Computed values

Compound & Symmetry & Functional & Net moment [μB/atom] \\
\hline
WCoPt$_6$ & C2/m & r2SCAN & 0.3 \\
Li2Fe2TiO5 & P1 & r2SCAN+U & 0.0 \\
V$_8$Ga$_3$ & C2/m & r2SCAN & 0.0 \\
In2NpSbO8 & Cmmm & r2SCAN & 0.0 \\
CaIrBr$_6$ & C2/m & r2SCAN+rVV10 & 0.1 \\
C12H10MnN4O10 & C2/c & r2SCAN+rVV10 & 0.0 \\
BaAgCoF$_6$ & P1 & r2SCAN+U & 0.0 \\
Cs$_4$La$_3$CeTe$_8$ & R-3m & r2SCAN+rVV10 & 0.1 \\